First-principles data

Within WC, alpha-CsSnI3 (space group Pm-3m, cubic) is found to have a formation enthalpy of -1.22 eV atom⁻¹.